First-principles data

Experimentally, NiO (Fm-3m) has a bulk modulus of 189 GPa. When cubic nickel oxide (NiO) (Fm3̄m) is calculated with rVV10 (remark: not the ground state), the bulk modulus is 172 GPa.
In experiments on Te (P3121), the bulk modulus is 23 GPa (298 K, isothermal). When cubic Te (Pm3̄m) is calculated with MACE-MPA-0 (machine-learned potential), the bulk modulus is 42 GPa.
We ran MACE-MPA-0 (machine-learned potential) on orthorhombic cerium nickel germanide (CeNi₄Ge) (Cmmm) and found that its bulk modulus is 151 GPa.
Experimentally, Cl3CsPb (cubic perovskite, Pm-3m) at ambient pressure has a bulk modulus of 20.5 GPa (single crystal, 323 K, adiabatic, Hill average from single-crystal elastic constants, ultrasonic pulse). We ran PBE on cubic Cl₃CsPb (Pm3̄m) (under an applied pressure of 2 GPa) and found that its bulk modulus is 31 GPa.